DFT results

DFT-r2SCAN gives NbFeSi (niobium iron silicide) (Pnma) a density ρ of 7.06 g/cc, a formation energy with respect to competing phases of -55 meV/atom, a cohesive energy of 5.82 eV atom⁻¹ and a N(EF) of 0.59 per eV per atom. DFT-r2SCAN gives cubic double perovskite Rb₂NaBiF₆ a density ρ of 4.73 g/cc, a formation energy with respect to competing phases of 16 meV/atom and a cohesive energy of 3.85 eV atom⁻¹. DFT-r2SCAN gives Heusler Rh₂CuSn a density ρ of 11.06 g/cc, a formation energy with respect to competing phases of -88 meV/atom, a cohesive energy of 4.88 eV atom⁻¹ and a N(EF) of 0.39 per eV per atom. vdW-DF3-opt2 gives KF3 (I4/mcm) a density ρ of 2.56 g/cc and a formation energy with respect to competing phases of 13 meV/atom. DFT-r2SCAN predicts that LiPt₆Sb (lithium platinum antimonide) (Fm-3m) has a density ρ of 17.45 g/cc, a formation energy with respect to competing phases of 33 meV/atom, a cohesive energy of 5.11 eV atom⁻¹ and a N(EF) of 0.58 per eV per atom. DFT-r2SCAN predicts that Mg₂AuAl₃ intermetallic (P6₃/mmc) has a density ρ of 5.10 g/cc, a cohesive energy of 3.20 eV atom⁻¹ and a N(EF) of 0.245 per eV per atom. r2SCAN+rVV10 predicts that KTaTe2 (R3m) has a density ρ of 7.15 g/cc, a formation energy with respect to competing phases of 97 meV/atom and a cohesive energy of 4.22 eV atom⁻¹. DFT-r2SCAN predicts that LuYCu2S4 (P3m1) has a density ρ of 5.44 g/cc, a formation energy with respect to competing phases of 4 meV/atom and a cohesive energy of 5.08 eV atom⁻¹. DFT-r2SCAN predicts that PdInSn intermetallic (Pnma) has a density ρ of 8.50 g/cc, a formation energy with respect to competing phases of -14 meV/atom, a cohesive energy of 3.69 eV atom⁻¹ and a N(EF) of 0.34 per eV per atom. optB86b-vdW predicts that Y₂CBr₂ (P-3m1) has a density ρ of 4.91 g/cc and a formation energy with respect to competing phases of -40 meV/atom. DFT-r2SCAN predicts that NbP₃ (niobium phosphide) (Pnma) has a density ρ of 4.68 g/cc, a formation energy with respect to competing phases of 119 meV/atom, a cohesive energy of 4.61 eV atom⁻¹ and a N(EF) of 0.05 per eV per atom. DFT-r2SCAN gives Nb₂O₅ (niobium oxide) (P2₁) (without spin polarization) a density ρ of 4.28 g/cc and a cohesive energy of 6.72 eV atom⁻¹. In the lab, Nb2O5 (phase not stated) shows a density of 4.55 g/cm³ and a cohesive energy of 6.79 eV per atom. DFT-r2SCAN predicts that Hf₂(CN₂)N₂ (P-3m1) has a density ρ of 8.21 g/cc, a formation energy with respect to competing phases of -41 meV/atom and a cohesive energy of 6.93 eV atom⁻¹. r2SCAN+rVV10 gives Hg₂SnSe₄ (mercury tin selenide) (I-4) a density ρ of 7.05 g/cc, a formation energy with respect to competing phases of 12 meV/atom and a cohesive energy of 2.57 eV atom⁻¹. In the lab, it shows a density of 7.13 g/cm³ (thiogallate (defect chalcopyrite), calculated from lattice parameters, X-ray). DFT-r2SCAN predicts that Li₂CaGeO₄ (Pmn2₁) has a density ρ of 3.49 g/cc, a formation energy with respect to competing phases of 13 meV/atom and a cohesive energy of 5.00 eV atom⁻¹. r2SCAN+rVV10 gives Cd2InTe2I3 (P3m1) a density ρ of 5.71 g/cc and a cohesive energy of 2.41 eV atom⁻¹. r2SCAN+rVV10 gives La2SbCl2 (P-3m1) a density ρ of 5.18 g/cc, a formation energy with respect to competing phases of 39 meV/atom, a cohesive energy of 4.92 eV atom⁻¹ and a N(EF) of 0.53 per eV per atom. r2SCAN+rVV10 gives RbN₃ (rubidium nitride) (Immm) a density ρ of 2.50 g/cc and a cohesive energy of 4.00 eV atom⁻¹. When RbN3 (I4/mcm) is measured, the density is 2.79 g/cm³. DFT-r2SCAN gives LaAl₂Si₂ (lanthanum aluminum silicide) (P-3m1) a density ρ of 3.80 g/cc, a formation energy with respect to competing phases of -6 meV/atom, a cohesive energy of 4.55 eV atom⁻¹ and a N(EF) of 0.36 per eV per atom. r2SCAN+rVV10 predicts that Zn₃Te (zinc telluride) (P4/mmm) has a density ρ of 6.52 g/cc, a cohesive energy of 1.66 eV atom⁻¹ and a N(EF) of 0.307 per eV per atom. DFT-r2SCAN gives Bi (Fm-3m) a density ρ of 11.08 g/cc, a cohesive energy of 1.98 eV atom⁻¹ and a N(EF) of 0.697 per eV per atom. When Bi (R-3m) is measured, the cohesive energy is 207 kJ/mol (atomisation energy). When Bi (arsenic structure, R-3m) is measured, the density is 9.75 g/cm³. DFT-PBEsol gives SrHgS₂ (strontium mercury sulfide) (C2/m) a density ρ of 5.00 g/cc. DFT-r2SCAN gives LiVO₃ (lithium vanadium oxide) (R3c) a density ρ of 3.73 g/cc, a formation energy with respect to competing phases of 26 meV/atom and a cohesive energy of 5.46 eV atom⁻¹. Measurements on LiVO3 (C2/c) find a density of 3.005 g/cm³ (single crystal, Archimedes). r2SCAN+rVV10 predicts that Pb₂Bi₂SiO₄(PO₄)₂ (I2₁2₁2₁) has a density ρ of 6.70 g/cc, a formation energy with respect to competing phases of 43 meV/atom and a cohesive energy of 5.14 eV atom⁻¹. DFT-r2SCAN predicts that RbKSn₄ intermetallic (Cm) has a density ρ of 4.69 g/cc, a formation energy with respect to competing phases of 22 meV/atom, a cohesive energy of 2.69 eV atom⁻¹ and a N(EF) of 0.06 per eV per atom. r2SCAN+rVV10 gives TlAg₂AlTe₄ (thallium silver aluminum telluride) (I-4) a density ρ of 6.14 g/cc, a formation energy with respect to competing phases of 50 meV/atom and a cohesive energy of 3.06 eV atom⁻¹. DFT-r2SCAN predicts that Na₈Pd₃As (sodium palladium arsenide) (R-3m) has a density ρ of 3.39 g/cc, a formation energy with respect to competing phases of 58 meV/atom, a cohesive energy of 2.18 eV atom⁻¹ and a N(EF) of 0.38 per eV per atom. DFT-r2SCAN predicts that NbP₂ (niobium phosphide) (C2/m) has a density ρ of 5.33 g/cc, a formation energy with respect to competing phases of -26 meV/atom, a cohesive energy of 5.17 eV atom⁻¹ and a N(EF) of 0.04 per eV per atom. When it is measured, the density is 5.392 g/cm³ (X-ray). r2SCAN+rVV10 gives C5H4 (C2/m) a density ρ of 2.05 g/cc, a formation energy with respect to competing phases of 69 meV/atom and a cohesive energy of 5.39 eV atom⁻¹. DFT-r2SCAN predicts that AcAsO₄ (I4₁/a) has a density ρ of 7.07 g/cc, a formation energy with respect to competing phases of 27 meV/atom and a cohesive energy of 5.58 eV atom⁻¹. r2SCAN+rVV10 gives Rb2PdC2 (Pnnm) a density ρ of 3.86 g/cc, a formation energy with respect to competing phases of 12 meV/atom and a cohesive energy of 4.32 eV atom⁻¹. DFT-r2SCAN gives CaZrPt (F-43m) a density ρ of 7.37 g/cc, a formation energy with respect to competing phases of 349 meV/atom, a cohesive energy of 4.97 eV atom⁻¹ and a N(EF) of 1.02 per eV per atom.